Computed values

Calculations on Ga₄Pd₃La₂Ge (P-4m2) with r2SCAN yield an electrons per atom (filled shells, Ge 4p) of 2.7 and a band centre from the Fermi level (filled shells, Ge 4p) of -3.59 eV.

Calculations on Ga₂CuMgLa (I-4m2) with r2SCAN yield an electrons per atom (filled shells, Ga 4s) of 1.3, a band centre from the Fermi level (filled shells, Ga 4s) of -6.31 eV, an electrons per atom (filled shells, Ga 4p) of 2.7 and a band centre from the Fermi level (filled shells, Ga 4p) of -1.99 eV.

With r2SCAN, we obtain for ZrPuLiS₄ (Imma) an electrons per atom (filled shells, Pu 6d) of 2.0, an electrons per atom (filled shells, Pu 5f) of 5.3, a band centre from the Fermi level (filled shells, Pu 5f) of -1.00 eV, an electrons per atom (filled shells, Zr 4d) of 2.5, an electrons per atom (filled shells, S 3p) of 4.7 and a band centre from the Fermi level (filled shells, S 3p) of -3.44 eV.

Calculations on CoLaGeSi₂ (I4mm) with r2SCAN yield an electrons per atom (filled shells, Ge 4s) of 1.3, a band centre from the Fermi level (filled shells, Ge 4s) of -8.68 eV, an electrons per atom (filled shells, Ge 4p) of 2.7, a band centre from the Fermi level (filled shells, Ge 4p) of -3.46 eV, an electrons per atom (filled shells, Si 3p) of 2.6 and a band centre from the Fermi level (filled shells, Si 3p) of -3.78 eV.

With r2SCAN, we obtain for NiY₆Ge₂ (P-62m) an electrons per atom (filled shells, Ge 4p) of 3.3 and a band centre from the Fermi level (filled shells, Ge 4p) of -1.94 eV.

With r²SCAN+rVV10, we obtain for NiCs₂As₂ (Cmcm) an electrons per atom (filled shells, As 4p) of 4.0 and a band centre from the valence band top (filled shells, As 4p) of -2.79 eV.

With r2SCAN, we obtain for Ce3NiPt2InSn2 (Amm2) an electrons per atom (filled shells, Sn 5s) of 1.3, a band centre from the Fermi level (filled shells, Sn 5s) of -7.60 eV, an electrons per atom (filled shells, Sn 5p) of 2.7 and a band centre from the Fermi level (filled shells, Sn 5p) of -2.78 eV.

With r2SCAN, we obtain for Sc4Nb2Sn3N3 (C2/c) an electrons per atom (filled shells, Sc 3d) of 1.8, a band centre from the Fermi level (filled shells, Sc 3d) of -3.06 eV, an electrons per atom (filled shells, Nb 4d) of 4.0, a band centre from the Fermi level (filled shells, Nb 4d) of -2.92 eV, an electrons per atom (filled shells, Sn 5s) of 1.4 and a band centre from the Fermi level (filled shells, Sn 5s) of -7.83 eV.

With r²SCAN+rVV10, we obtain for C₂H₈Co₃O₁₀S₂ (P2₁/c) an electrons per atom (filled shells, O 2p) of 5.0, a band centre from the valence band top (filled shells, O 2p) of -5.39 eV, an electrons per atom (filled shells, S 3p) of 1.3 and a band centre from the valence band top (filled shells, S 3p) of -8.61 eV.

With r²SCAN+rVV10, we obtain for Tl4GeSiSe6 (P1) an electrons per atom (filled shells, Si 3p) of 2.3, an electrons per atom (filled shells, Se 4p) of 4.4 and a band centre from the valence band top (filled shells, Se 4p) of -2.29 eV.

Calculations on Pb₂SiO₄ (P-1) with r2SCAN yield an electrons per atom (filled shells, O 2p) of 5.1 and a band centre from the valence band top (filled shells, O 2p) of -3.07 eV.

Calculations on Ni7ZnSb2As2 (I4/mmm) with r2SCAN yield an electrons per atom (filled shells, Sb 5p) of 3.3, a band centre from the Fermi level (filled shells, Sb 5p) of -3.73 eV, an electrons per atom (filled shells, As 4s) of 1.7, a band centre from the Fermi level (filled shells, As 4s) of -11.38 eV, an electrons per atom (filled shells, As 4p) of 3.7 and a band centre from the Fermi level (filled shells, As 4p) of -3.72 eV.

With r2SCAN, we obtain for CaRb₂H₂F₂ (I4/mmm) an electrons per atom (filled shells, Rb 4p) of 6.0, a band centre from the valence band top (filled shells, Rb 4p) of -9.80 eV, an electrons per atom (filled shells, H 1s) of 1.6, a band centre from the valence band top (filled shells, H 1s) of -0.50 eV, an electrons per atom (filled shells, F 2p) of 5.8 and a band centre from the valence band top (filled shells, F 2p) of -2.93 eV.

Calculations on half-Heusler CoZrSb with r2SCAN yield an electrons per atom (filled shells, Zr 4d) of 3.2, a band centre from the valence band top (filled shells, Zr 4d) of -1.90 eV, an electrons per atom (filled shells, Co 3d) of 8.1, a band centre from the valence band top (filled shells, Co 3d) of -1.10 eV, an electrons per atom (filled shells, Sb 5s) of 1.5 and a band centre from the valence band top (filled shells, Sb 5s) of -9.82 eV.

Calculations on BiS2 (C2/m) with r²SCAN+rVV10 yield an electrons per atom (filled shells, Bi 6s) of 1.9, a band centre from the valence band top (filled shells, Bi 6s) of -10.27 eV, an electrons per atom (filled shells, Bi 6p) of 2.2, an electrons per atom (filled shells, S 3p) of 4.5 and a band centre from the valence band top (filled shells, S 3p) of -2.87 eV.

Calculations on YCa₂S₃ (Immm) with r2SCAN yield an electrons per atom (filled shells, Y 4d) of 2.1, an electrons per atom (filled shells, S 3p) of 5.1 and a band centre from the Fermi level (filled shells, S 3p) of -4.94 eV.

Calculations on Ta6Fe5Ru (Cmmm) with r2SCAN yield an electrons per atom (filled shells, Ta 5d) of 4.0, a band centre from the Fermi level (filled shells, Ta 5d) of -2.86 eV, an electrons per atom (filled shells, Fe 3d) of 6.8, a band centre from the Fermi level (filled shells, Fe 3d) of -2.19 eV, an electrons per atom (filled shells, Ru 4d) of 7.3 and a band centre from the Fermi level (filled shells, Ru 4d) of -3.53 eV.

With r2SCAN, we obtain for SrPt2Ge (Pnma) an electrons per atom (filled shells, Pt 5d) of 9.2, a band centre from the Fermi level (filled shells, Pt 5d) of -3.02 eV, an electrons per atom (filled shells, Ge 4s) of 1.5, a band centre from the Fermi level (filled shells, Ge 4s) of -9.23 eV, an electrons per atom (filled shells, Ge 4p) of 3.1 and a band centre from the Fermi level (filled shells, Ge 4p) of -3.64 eV.

Calculations on In₅AgY (P4/mmm) with r2SCAN yield an electrons per atom (filled shells, In 5p) of 2.0 and a band centre from the Fermi level (filled shells, In 5p) of -3.34 eV.

With r2SCAN, we obtain for Fe₂Mn₄Sb₃ (P-4m2) an electrons per atom (filled shells, Sb 5p) of 4.1 and a band centre from the Fermi level (filled shells, Sb 5p) of -3.92 eV.

Calculations on Bi₃AuRh (P2₁/c) with r²SCAN+rVV10 yield an electrons per atom (filled shells, Bi 6p) of 3.1 and a band centre from the Fermi level (filled shells, Bi 6p) of -3.07 eV.

With r²SCAN+U, we obtain for RuCoO₄ (I4₁md) an electrons per atom (filled shells, Co 3d) of 7.1, a band centre from the Fermi level (filled shells, Co 3d) of -3.01 eV, an electrons per atom (filled shells, Ru 4d) of 5.7, a band centre from the Fermi level (filled shells, Ru 4d) of -3.82 eV, an electrons per atom (filled shells, O 2p) of 4.8 and a band centre from the Fermi level (filled shells, O 2p) of -4.35 eV.

With r2SCAN, we obtain for PtNbSi (P-62m) an electrons per atom (filled shells, Nb 4d) of 4.4, a band centre from the Fermi level (filled shells, Nb 4d) of -2.74 eV, an electrons per atom (filled shells, Pt 5d) of 8.9, a band centre from the Fermi level (filled shells, Pt 5d) of -4.75 eV, an electrons per atom (filled shells, Si 3p) of 2.9 and a band centre from the Fermi level (filled shells, Si 3p) of -4.55 eV.

Calculations on HfLi₂N₂ (P-3m1) with r2SCAN yield an electrons per atom (filled shells, Hf 5d) of 2.1, a band centre from the valence band top (filled shells, Hf 5d) of -3.09 eV, an electrons per atom (filled shells, N 2p) of 4.5 and a band centre from the valence band top (filled shells, N 2p) of -2.37 eV.